TiYO₃ [Pm-3m] | DFT (PBE) | Poisson's ratio (Hill average) 0.361 | longitudinal speed of sound in a polycrystal 7.148 km/s | transverse speed of sound in a polycrystal 3.334 km/s | elastic Debye temperature 491.8 K